| Compound | Symmetry | Case | Method | Result |
|---|---|---|---|---|
| C18H14O2S2 | P-1 | at 4 GPa | r²SCAN+D3(BJ) | first-shell S bond distance (max.) 1.726 Å; volumetric strain -15.98 % |
| ZrTaSe2Te2 | P-3m1 | at 1.5 GPa | r²SCAN+D3(BJ) | V/N 25.1 Å3/atom |
| WCu3 | Fm-3m | -3.6% biaxial strain in the (001) plane | PBEsol | average Fermi velocity 3.384 10⁵ m/s; strain energy per atom 0.609 meV per atom; average in-plane normal stress (+ tensile, − compressive) 0.034 GPa |
| Al6TeO12 | R-3 | - | HSE06+BSE | lowest direct exciton binding energy 1.306 eV; first bright exciton energy EX 4.802 eV; RI at 589 nm (incl. excitons) 1.864 |
| C11H7N | P2_1 | +2.25% biaxial strain in the (001) plane, other dimensions held | r²SCAN+D3(BJ) | mean nearest-neighbour distance 1.141 Å; shortest H nearest-neighbour distance 1.082 Å; first-shell H bond distance (max.) 1.085 Å |
| Ti3NbAl2 | P4/mmm | - | PBEsol | ΔHf -0.28 eV per atom |
| C4H5N3O2 | P1 | +2% uniaxial strain along [010] | HSE06+BSE | lowest direct exciton binding energy 2.759 eV; first bright exciton energy EX 2.266 eV |
| Lu2Cu2SrPbS6 | Amm2 | +1.5% uniaxial strain along [100] | HSE06 | theoretical minimum vertical band gap 2.686 eV; hole effective mass (harmonic mean over directions) 1.364 m_e; strain energy per atom 1.436 meV per atom; tension-positive uniaxial stress 1.421 GPa |